Calculated properties

Calculations on *C₂H₄ → *CH₂CH + *H on the Co/Si-terminated CoSi(100) facet with r²SCAN+rVV10//rev-vdW-DF2 (remark: the same calculation in rev-vdW-DF2 missed its lab check; the slab's lower magnetic state isn't used) yield a barrier height from the adsorbed reactant to the transition state of 1.05 eV and an apparent activation barrier, referenced to the gas-phase reactant of -0.42 eV.
Calculations on SiH₃SiH₂SiH₂(a) → SiH₃SiH₂(a) + SiH₂(a) at the Si-terminated NbSi₂(101̄2) surface with r²SCAN+rVV10//rev-vdW-DF2 (remark: the same calculation in rev-vdW-DF2 missed its lab check) yield a barrier height from the adsorbed reactant to the transition state of 0.43 eV.
With rev-vdW-DF2, we obtain for *CH₃C(O)CC(CH₃)O → *CH₃CCC(CH₃)O + *O on the Al/Ni-terminated NiAl(110) facet (remark: this method missed its lab check) a barrier height from the adsorbed reactant to the transition state of 0.65 eV.
With RPBE//rev-vdW-DF2, we obtain for CH₃CNHCH* dissociation to CH₃CNHC* + H* at the (101̄5) surface of ruthenium a barrier height from the adsorbed reactant to the transition state of 0.34 eV.